DFT results

Q: What does r2SCAN+U give for BaCo(SeO3)2 (space group #62)?
A: The Ba RMS displacement per axis at 0 K is 0.041 Å, the Co RMS displacement per axis at 0 K is 0.042 Å, the Se RMS displacement per axis at 0 K is 0.039 Å and the O RMS displacement per axis at 0 K is 0.064 Å.

Q: What does r2SCAN meta-GGA give for Rb2HgO2 (rubidium mercury oxide) (space group #139)?
A: The Rb RMS displacement per axis at 0 K is 0.051 Å, the Hg RMS displacement per axis at 0 K is 0.040 Å and the O RMS displacement per axis at 0 K is 0.071 Å.

Task: estimate the r2SCAN+U result for MgCr2O6 (space group Amm2).
Answer: Mg RMS displacement per axis at 0 K 0.054 Å, Cr RMS displacement per axis at 0 K 0.042 Å and O RMS displacement per axis at 0 K 0.066 Å

Q: What does r2SCAN+rVV10 give for BaCaAg2As2 (barium calcium silver arsenide) (space group #164)?
A: The Ba RMS displacement per axis at 0 K is 0.040 Å, the Ca RMS displacement per axis at 0 K is 0.055 Å, the Ag RMS displacement per axis at 0 K is 0.046 Å and the As RMS displacement per axis at 0 K is 0.046 Å.

Task: estimate the r2SCAN+U+rVV10 result for CoMn2O6 (cobalt manganese oxide) (space group #12).
Answer: Co RMS displacement per axis at 0 K 0.035 Å, Mn RMS displacement per axis at 0 K 0.036 Å and O RMS displacement per axis at 0 K 0.051 Å

Q: What does r2SCAN+U give for CsCoF3 (cesium cobalt fluoride) (space group #12)?
A: The Cs RMS displacement per axis at 0 K is 0.044 Å, the Co RMS displacement per axis at 0 K is 0.043 Å and the F RMS displacement per axis at 0 K is 0.067 Å.

Q: What does r2SCAN meta-GGA give for LaNi2Al5 intermetallic (space group #71)?
A: The La RMS displacement per axis at 0 K is 0.036 Å, the Ni RMS displacement per axis at 0 K is 0.041 Å and the Al RMS displacement per axis at 0 K is 0.052 Å.

Task: estimate the r2SCAN meta-GGA result for C-type Nd2O3.
Answer: Nd RMS displacement per axis at 0 K 0.031 Å and O RMS displacement per axis at 0 K 0.057 Å

Q: What does r2SCAN meta-GGA give for Sr2Cu(OH)6 (space group #14)?
A: The Sr RMS displacement per axis at 0 K is 0.042 Å, the Cu RMS displacement per axis at 0 K is 0.043 Å, the O RMS displacement per axis at 0 K is 0.066 Å and the H RMS displacement per axis at 0 K is 0.132 Å.

Q: What does r2SCAN meta-GGA give for YAlCO (space group #186)?
A: The Y RMS displacement per axis at 0 K is 0.035 Å, the Al RMS displacement per axis at 0 K is 0.045 Å, the C RMS displacement per axis at 0 K is 0.054 Å and the O RMS displacement per axis at 0 K is 0.053 Å.

Q: What does r2SCAN+U give for ZnMnCr2O6 (space group R3)?
A: The Zn RMS displacement per axis at 0 K is 0.041 Å, the Mn RMS displacement per axis at 0 K is 0.033 Å, the Cr RMS displacement per axis at 0 K is 0.035 Å and the O RMS displacement per axis at 0 K is 0.050 Å.

Q: What does r2SCAN meta-GGA give for KNaGdTaO5 (space group P4/nmm)?
A: The K RMS displacement per axis at 0 K is 0.068 Å, the Na RMS displacement per axis at 0 K is 0.057 Å, the Gd RMS displacement per axis at 0 K is 0.033 Å, the Ta RMS displacement per axis at 0 K is 0.029 Å and the O RMS displacement per axis at 0 K is 0.060 Å.

Q: What does r2SCAN meta-GGA give for Cs2PtH6 (cesium platinum hydride) (space group #225)?
A: The Cs RMS displacement per axis at 0 K is 0.052 Å, the Pt RMS displacement per axis at 0 K is 0.042 Å and the H RMS displacement per axis at 0 K is 0.151 Å.

Q: What does r2SCAN+U give for α-SrCr2O4?
A: The Sr RMS displacement per axis at 0 K is 0.039 Å, the Cr RMS displacement per axis at 0 K is 0.036 Å and the O RMS displacement per axis at 0 K is 0.051 Å.

Task: estimate the r2SCAN meta-GGA result for Y2Pd2In intermetallic (space group #127).
Answer: Y RMS displacement per axis at 0 K 0.042 Å, Pd RMS displacement per axis at 0 K 0.043 Å and In RMS displacement per axis at 0 K 0.043 Å

Task: estimate the r2SCAN meta-GGA result for TbFe2B2 (terbium iron boride) (space group #139).
Answer: Tb RMS displacement per axis at 0 K 0.032 Å, Fe RMS displacement per axis at 0 K 0.038 Å and B RMS displacement per axis at 0 K 0.063 Å

Q: What does r2SCAN meta-GGA give for Er2Y5Pd2Te2 (erbium yttrium palladium telluride) (space group #44)?
A: The Er RMS displacement per axis at 0 K is 0.038 Å, the Y RMS displacement per axis at 0 K is 0.042 Å, the Pd RMS displacement per axis at 0 K is 0.045 Å and the Te RMS displacement per axis at 0 K is 0.038 Å.

Q: What does r2SCAN meta-GGA give for YAg2 intermetallic (space group #139)?
A: The Y RMS displacement per axis at 0 K is 0.040 Å and the Ag RMS displacement per axis at 0 K is 0.044 Å.

Q: What does r2SCAN meta-GGA give for SrCaGe (strontium calcium germanide) (space group #62)?
A: The Sr RMS displacement per axis at 0 K is 0.049 Å, the Ca RMS displacement per axis at 0 K is 0.054 Å and the Ge RMS displacement per axis at 0 K is 0.047 Å.

Q: What does r2SCAN+U+rVV10 give for Sr3Fe2O5Br2 (space group #139)?
A: The Sr RMS displacement per axis at 0 K is 0.042 Å, the Fe RMS displacement per axis at 0 K is 0.038 Å, the O RMS displacement per axis at 0 K is 0.061 Å and the Br RMS displacement per axis at 0 K is 0.046 Å.

Task: estimate the r2SCAN meta-GGA result for Sr4GeN4 (space group C2/c).
Answer: Sr RMS displacement per axis at 0 K 0.041 Å, Ge RMS displacement per axis at 0 K 0.036 Å and N RMS displacement per axis at 0 K 0.062 Å

Q: What does r2SCAN meta-GGA give for triclinic CuWO4?
A: The Cu RMS displacement per axis at 0 K is 0.042 Å, the W RMS displacement per axis at 0 K is 0.028 Å and the O RMS displacement per axis at 0 K is 0.054 Å.

Q: What does r2SCAN meta-GGA give for KV5Se8 (potassium vanadium selenide) (space group #8)?
A: The K RMS displacement per axis at 0 K is 0.074 Å, the V RMS displacement per axis at 0 K is 0.046 Å and the Se RMS displacement per axis at 0 K is 0.041 Å.

Q: What does r2SCAN meta-GGA give for BaTiOF4 (space group #57)?
A: The Ba RMS displacement per axis at 0 K is 0.040 Å, the Ti RMS displacement per axis at 0 K is 0.040 Å, the O RMS displacement per axis at 0 K is 0.059 Å and the F RMS displacement per axis at 0 K is 0.067 Å.

Task: estimate the r2SCAN+U result for cubic NiO.
Answer: Ni RMS displacement per axis at 0 K 0.037 Å and O RMS displacement per axis at 0 K 0.052 Å

Q: What does r2SCAN+U give for Mg6MnO8 (magnesium manganese oxide) (space group #225)?
A: The Mg RMS displacement per axis at 0 K is 0.048 Å, the Mn RMS displacement per axis at 0 K is 0.033 Å and the O RMS displacement per axis at 0 K is 0.050 Å.

Task: estimate the r2SCAN+rVV10 result for Rb2PrCl5 (rubidium praseodymium chloride) (space group #62).
Answer: Rb RMS displacement per axis at 0 K 0.054 Å, Pr RMS displacement per axis at 0 K 0.040 Å and Cl RMS displacement per axis at 0 K 0.063 Å

Task: estimate the r2SCAN meta-GGA result for La4Cu6MnS10 (lanthanum copper manganese sulfide) (space group #2).
Answer: La RMS displacement per axis at 0 K 0.036 Å, Cu RMS displacement per axis at 0 K 0.053 Å, Mn RMS displacement per axis at 0 K 0.058 Å and S RMS displacement per axis at 0 K 0.051 Å

Q: What does r2SCAN+rVV10 give for Ba2Mg2As2O (space group #194)?
A: The Ba RMS displacement per axis at 0 K is 0.039 Å, the Mg RMS displacement per axis at 0 K is 0.056 Å, the As RMS displacement per axis at 0 K is 0.044 Å and the O RMS displacement per axis at 0 K is 0.059 Å.

Task: estimate the r2SCAN+U result for Sr4CrMoO8 (strontium chromium molybdenum oxide) (space group #12).
Answer: Sr RMS displacement per axis at 0 K 0.039 Å, Cr RMS displacement per axis at 0 K 0.035 Å, Mo RMS displacement per axis at 0 K 0.030 Å and O RMS displacement per axis at 0 K 0.059 Å

Q: What does r2SCAN+U give for Sr2CrVO6 (strontium chromium vanadium oxide) (space group #225)?
A: The Sr RMS displacement per axis at 0 K is 0.040 Å, the Cr RMS displacement per axis at 0 K is 0.035 Å, the V RMS displacement per axis at 0 K is 0.036 Å and the O RMS displacement per axis at 0 K is 0.057 Å.

Q: What does r2SCAN meta-GGA give for PtSi2 (platinum silicide) (space group #58)?
A: The Pt RMS displacement per axis at 0 K is 0.029 Å and the Si RMS displacement per axis at 0 K is 0.048 Å.